DFT results

* WMo3Te8 (space group No. 44), -1.6% [100] uniaxial strain: rev-vdW-DF2 energy difference ΔE with respect to the unstrained lattice 2.604 meV atom⁻¹, uniaxial stress σ (positive in tension) -2.051 GPa
* Au4Li3NaBr8 (space group No. 166), (0001) biaxial strain, ε = -1.2%: r²SCAN energy difference ΔE with respect to the unstrained lattice 0.768 meV atom⁻¹, avg. in-plane stress (+ = tension) -0.333 GPa
* ScTaC2 (space group Pmmn), -3% uniaxial strain along [100]: SevenNet-0 (machine-learned potential) energy difference ΔE with respect to the unstrained lattice 10.05 meV atom⁻¹, uniaxial stress σ (positive in tension) -8.647 GPa
* AlInSb2 (space group No. 160), (0001) biaxial strain, ε = -1%: rev-vdW-DF2 energy difference ΔE with respect to the unstrained lattice 1.925 meV atom⁻¹, avg. in-plane stress (+ = tension) -0.942 GPa
* rutile IrO2, [110], [001] shear strain component = +6.75%: PET-OMat-S (machine-learned potential) energy difference ΔE with respect to the unstrained lattice 16.26 meV atom⁻¹, τ_shear 7.340 GPa
* CuNi2 (space group No. 164), (0001)-plane biaxial strain: +1.5%, cell clamped out of plane: EAM (force field) energy difference ΔE with respect to the unstrained lattice 5.598 meV atom⁻¹, avg. in-plane stress (+ = tension) 5.053 GPa
* AuAgCl4 (space group No. 12), +4.5% [001] uniaxial strain: PET-OMAD-S+D3(BJ) (machine-learned potential) energy difference ΔE with respect to the unstrained lattice 4.773 meV atom⁻¹, uniaxial stress σ (positive in tension) 1.349 GPa
* C6H14AgN4O12 (space group No. 2), (001)-plane biaxial strain: +2%, cell clamped out of plane: r2SCAN+D3(BJ) energy difference ΔE with respect to the unstrained lattice 1.268 meV atom⁻¹, avg. in-plane stress (+ = tension) 1.046 GPa
* CuIr2Zr3 (space group No. 65), -1.5% [001] uniaxial strain: PET-OMAD-S (machine-learned potential) energy difference ΔE with respect to the unstrained lattice 0.768 meV atom⁻¹, uniaxial stress σ (positive in tension) -0.865 GPa
* rorisite (CaFCl) (space group No. 129), (001) biaxial strain, ε = -2.4%: PBEsol energy difference ΔE with respect to the unstrained lattice 5.028 meV atom⁻¹, avg. in-plane stress (+ = tension) -2.005 GPa
* In5As3S3 (space group No. 25), (010) biaxial strain, ε = +1.2%: PET-MAD-S 1.6 (machine-learned potential) energy difference ΔE with respect to the unstrained lattice 1.938 meV atom⁻¹, avg. in-plane stress (+ = tension) 0.898 GPa
* Sc2HfTiRu2Co2 (space group P4mm), +1.12% shear strain between [001] and [110]: CHGNet 0.3.0 (machine-learned potential) energy difference ΔE with respect to the unstrained lattice 0.098 meV atom⁻¹, τ_shear 0.155 GPa
* Ni5Co (space group No. 10), (100) biaxial strain, ε = +1.5%: SevenNet-l3i5 (machine-learned potential) energy difference ΔE with respect to the unstrained lattice 5.730 meV atom⁻¹, avg. in-plane stress (+ = tension) 5.583 GPa
* Zr2Hf3N4 (space group No. 12), (001) biaxial strain, ε = +2.4%: MACE-MPA-0 (machine-learned potential) energy difference ΔE with respect to the unstrained lattice 18.40 meV atom⁻¹, avg. in-plane stress (+ = tension) 8.965 GPa
* Sn3Pb3S4Se2 (space group No. 156), -3% strain along the [11-20] axis, no transverse cell relaxation: r2SCAN+SOC energy difference ΔE with respect to the unstrained lattice 6.635 meV atom⁻¹, uniaxial stress σ (positive in tension) -2.726 GPa
* IrMg2Ca (space group No. 63), (001)-plane biaxial strain: +1%, cell clamped out of plane: PET-OMAD-S (machine-learned potential) energy difference ΔE with respect to the unstrained lattice 1.284 meV atom⁻¹, avg. in-plane stress (+ = tension) 1.004 GPa
* 27H-SiC (space group P3m1), +1% uniaxial strain along [11-20], other dimensions held: PBEsol energy difference ΔE with respect to the unstrained lattice 1.567 meV atom⁻¹, uniaxial stress σ (positive in tension) 4.816 GPa
* Al6N2P3As (space group No. 156), (0001) biaxial strain, ε = +1%: r²SCAN energy difference ΔE with respect to the unstrained lattice 2.040 meV atom⁻¹, avg. in-plane stress (+ = tension) 1.946 GPa
* AlBiB2O6 (space group No. 5), [100], [010] shear strain component = +2.25%: SevenNet-l3i5 (machine-learned potential) (remark: doubtful: it relaxed to a cell whose proportions differ from the given one's by over 8%) energy difference ΔE with respect to the unstrained lattice 0.769 meV atom⁻¹, τ_shear 0.718 GPa
* Ga3Al3Rh4Ir2 (space group No. 47), +1.6% [100] uniaxial strain: CHGNet 0.3.0 (machine-learned potential) energy difference ΔE with respect to the unstrained lattice 0.564 meV atom⁻¹, uniaxial stress σ (positive in tension) 0.725 GPa
* RhV (space group No. 65), -2.25% strain along the [010] axis, no transverse cell relaxation: r²SCAN (remark: doubtful) energy difference ΔE with respect to the unstrained lattice 8.827 meV atom⁻¹
* TiAl2O5 (space group No. 58), (010)-plane biaxial strain: +3%, cell clamped out of plane: r²SCAN (remark: doubtful: two programs disagree under PBEsol) energy difference ΔE with respect to the unstrained lattice 21.85 meV atom⁻¹
* ScNaS2 (space group No. 166), +1.5% [11-20] uniaxial strain: optPBE-vdW energy difference ΔE with respect to the unstrained lattice 1.330 meV atom⁻¹, uniaxial stress σ (positive in tension) 1.517 GPa
* CuSc3SiS7 (space group No. 173), [1-100], [11-20] shear strain component = +3.38%: r²SCAN energy difference ΔE with respect to the unstrained lattice 2.544 meV atom⁻¹, τ_shear 1.292 GPa
* AuCaSb (space group No. 186), (10-10) biaxial strain, ε = +0.8%: r²SCAN energy difference ΔE with respect to the unstrained lattice 0.773 meV atom⁻¹, avg. in-plane stress (+ = tension) 0.647 GPa
* pyrite-type PbO2, +1.5% [001] uniaxial strain: LDA energy difference ΔE with respect to the unstrained lattice 1.197 meV atom⁻¹, uniaxial stress σ (positive in tension) 1.986 GPa
* Sr3MnN3 (space group P63/m), -1% biaxial strain in the (0001) plane: PET-OMat-S (machine-learned potential) energy difference ΔE with respect to the unstrained lattice 0.833 meV atom⁻¹, avg. in-plane stress (+ = tension) -0.750 GPa
* Pb2In2S3Po2 (space group P-3m1), +2.4% biaxial strain in the (0001) plane: r2SCAN+rVV10 energy difference ΔE with respect to the unstrained lattice 7.429 meV atom⁻¹, avg. in-plane stress (+ = tension) 1.768 GPa
* LuYN2 (space group No. 164), (0001)-plane biaxial strain: +2.4%, cell clamped out of plane: r²SCAN energy difference ΔE with respect to the unstrained lattice 20.32 meV atom⁻¹, avg. in-plane stress (+ = tension) 9.852 GPa
* Hg3Cd2S2Se3 (space group No. 8), (100) biaxial strain, ε = -3.6%: r²SCAN energy difference ΔE with respect to the unstrained lattice 16.00 meV atom⁻¹, avg. in-plane stress (+ = tension) -2.455 GPa
* GaIn3PAs3 (space group No. 8), (001) biaxial strain, ε = +1%: PBEsol energy difference ΔE with respect to the unstrained lattice 1.393 meV atom⁻¹, avg. in-plane stress (+ = tension) 0.970 GPa
* alpha-Bi, -1.5% [11-20] uniaxial strain: PET-OMat-S (machine-learned potential) energy difference ΔE with respect to the unstrained lattice 1.043 meV atom⁻¹, uniaxial stress σ (positive in tension) -0.605 GPa